Simulation summary

Si-substituted Pbca ZrO2 (antipolar orthorhombic), Si/(all cations) = 6.25% (in-plane cell vectors of the polar phase's (001) plane scaled by +1% biaxial strain, own orientation of lowest energy, one special quasi-random Zr30Si2O64 cell) was studied in LDA (remark: not checked against measurements), where its short lattice constant of the pseudocubic cell equals 4.916 Å, its middle pseudocubic lattice parameter equals 5.054 Å and its longest cell edge in the pseudocubic setting equals 5.289 Å. Within harmonic transition-state theory on RPBE//rev-vdW-DF2, the bond scission of adsorbed Al(CH3)Cl that gives Al(CH3)* and Cl* on cobalt (0001) is found to have a log10 k_fwd (s⁻¹) at 200 °C of 11.6, a log10 k_fwd (s⁻¹) at 300 °C of 11.7, a log10 k_fwd (s⁻¹) at 400 °C of 11.8 and a lg(k_rev/s⁻¹) at 300 °C, site-normalised, unit coverages of 10.3. H2PO4⁻-mediated Ga–N bond scission in the GaN model cluster Ga(OH)2(H2O)-NHGa(OH)2(H2O) in water (plus 3 explicit H2O, etchant conc. 1 M, route beginning with attachment of the incoming group to the metal) was studied in PBE0-D3(BJ)/SMD//B3LYP-D4 (remark: this method missed its lab check; includes the metal's uptake of water; the metal may hold too few waters; forms with a further bridge, which can be much lower, were left out), where its free energy of the pre-reaction complex with respect to the isolated reactants at 25 °C equals -26.1 kJ/mol, its G(TS1) − G(separated reactants) for Ga–O formation at 25 °C equals 3.9 kJ/mol, its Gibbs free energy of the intermediate (bond intact, new non-water ligand on the metal) relative to the separated reactants at 25 °C equals -48.1 kJ/mol, its Gibbs energy of the Ga–N cleavage transition state (TS2) at 25 °C measured from the reactants at infinite separation equals 13.8 kJ/mol and its product-complex free energy at 25 °C, referenced to the free reactants equals -46.4 kJ/mol. Ag single atom on freestanding 1H-MoS2 (monolayer) with a 21.8° tilt grain boundary of 5-7 dislocation cores and S-S bonds (as-landed position, N_sheet = 120 with PBC) was studied in HSE06+rVV10 on r²SCAN+rVV10 geometries (remark: the cell has a second, opposite boundary; the spin state depends on the k-mesh), where its HOMO level, with the atom-side vacuum level as zero equals -5.54 eV and its LUMO energy referenced to vacuum at the atom-bearing face equals -5.16 eV. Within LAK ΔSCF on r²SCAN geometries, an O atom (neighbours In at 2.04 Å (which has 4 O), Zn at 2.05 Å (5 O), Zn at 2.06 Å (4 O), In at 2.20 Å (4 O); 2.32 Å from the defect) at an O vacancy holding one H (charge +1; as H on metal; the missing O was bonded to 4 In; nearest metals In at 1.9 Å, In at 2.2 Å, In at 2.5 Å, Zn at 2.9 Å and In at 2.9 Å) in amorphous In-Zn oxide (In:Zn = 1:2) (remark: not checked against measurements; a learned potential made the glass; without the cell's charged background, about 0.2 eV higher per unit of positive charge) is found to have an O 1s XPS binding energy shift vs. the mean over O atoms in the defect-free film of 0.38 eV. Within r²SCAN+rVV10, a freestanding ZrO2 membrane with (111) faces and 8 cation layers, derived from the monoclinic P21/c polymorph (each face losing 4 O per 49 Å² and gaining 2 F for every O lost) (remark: not checked against measurements; the k-mesh can miss a band edge) is found to have an ionisation energy I (mean of top and bottom faces) of 9.81 eV, an average electron affinity (EA) of the top and bottom surfaces of 5.60 eV and a computed bandgap (counting any surface states) of 4.2 eV. Within binary-encounter-Bethe (BEB) theory on Hartree-Fock orbitals with an ωB97M-V threshold, gaseous SiH3(CF3) (name: (trifluoromethyl)silane) (remark: not checked against measurements) is found to have a k_ion (Maxwellian electrons, k_BT = 2 eV) of 4.5e-17 m³/s, a k_ion (Maxwellian electrons, k_BT = 3 eV) of 5.8e-16 m³/s, a k_ion (Maxwellian electrons, k_BT = 5 eV) of 5.5e-15 m³/s and a k_ion (Maxwellian electrons, k_BT = 10 eV) of 3.9e-14 m³/s. A N dopant on an O site in hafnium silicate (space group I41/amd, No. 141) (charge +3, spin 1, about C1 symmetry, nucleus: N with 1 O at 1.29 Å and 2 Hf at 2.52 to 2.89 Å, part of the defect and with the most spin) was studied in r²SCAN on HSE06 geometries (remark: this charge is never the stable one; a lower, rearranged state exists; in a test radical the isotropic part was over 25% off the all-electron value), where its isotropic ¹⁴N hfcc equals 52.1 MHz and its ¹⁴N dipolar HFCC A_dip (A∥ = A_iso + 2A_dip) equals -21.9 MHz. Within ωB97M-V//ωB97X-D3(BJ), gaseous NiCl2(NCMe)⁻ (in loosely held pieces, anion of: (acetonitrile)dichloronickel) is found to have a spin degeneracy of the electronic ground state of 2. the gas-phase dissociation SnF4(py)⁺ (in loosely held pieces) → SnF3(py) + F⁺ (py: pyridine) was studied in ωB97M-V//ωB97X-D3(BJ) (remark: not checked against measurements), where its energy change on dissociation at 0 K equals 12.03 eV. the gas-phase dissociation Pd(OH)⁻ → Pd + OH⁻ was studied in ωB97M-V//ωB97X-D3(BJ) (remark: not checked against measurements), where its energy change on dissociation at 0 K equals 1.66 eV. Within RPBE//rev-vdW-DF2, γ′-tetranickel nitride (remark: only collinear orders in a small cell were searched) is found to have a M_tot per f.u. of 1.55 Bohr magnetons and a max. atomic moment of 0.67 Bohr magnetons. Within r²SCAN+rVV10, Ga-doped wurtzite Al0.75Sc0.25N with Ga on 8.33% of cation sites (Al32Sc12Ga4N48 SQS (one configuration), (0001) film strained biaxially by +1%, homogeneous +P to -P or reverse switching through the layered hexagonal structure) is found to have a V‡ per cation site of 20.47 Å3, a c/a (TS) of 1.370 and a computed bandgap (at the transition state) of 2.1 eV. an adlayer of tmm on Ru/Si-terminated CsCl-type RuSi(110) (0.97 nm² cell, tmm: trimethylenemethane) was studied in optB88-vdW//rev-vdW-DF2 (remark: not checked against measurements), where its average formation energy per adsorbed species at 1.0 per square nanometre, relative to CH4 and H2 in the gas phase equals 3.41 eV, its average formation energy per adsorbed species at 2.1 per square nanometre, relative to CH4 and H2 in the gas phase equals 3.48 eV, its average formation energy per adsorbed species at 3.1 per square nanometre, relative to CH4 and H2 in the gas phase equals 3.65 eV, its average formation energy per adsorbed species at 4.1 per square nanometre, relative to CH4 and H2 in the gas phase equals 4.10 eV and its average formation energy per adsorbed species at 5.1 per square nanometre, relative to CH4 and H2 in the gas phase equals 4.64 eV. Within PBE0-D3(BJ) on r²SCAN+rVV10 geometries, one triplet O2 molecule in Si4O5N2 in the amorphous state (remark: not checked against measurements; a learned potential made the glass; the search can miss sites where the gas takes an electron or reacts) is found to have a median permeation barrier over 5 cells (highest point on the lowest-barrier path through the glass, relative to the free gas) of 1.46 eV and an energy barrier for diffusion along the easiest path through the glass (highest point minus lowest-energy site, median of 5 supercells) of 1.68 eV. an isolated pair of neutral Rb and Bi atoms (lowest electronic state found, head-on collision, by centre-of-mass energy) was studied in scalar-relativistic LDA (remark: not checked against measurements; lacks spin-orbit coupling, which matters here), where its r_min(E = 1 eV) equals 2.394 Å, its r_min(E = 3 eV) equals 2.169 Å, its r_min(E = 10 eV) equals 1.879 Å, its r_min(E = 30 eV) equals 1.588 Å and its r_min(E = 100 eV) equals 1.263 Å.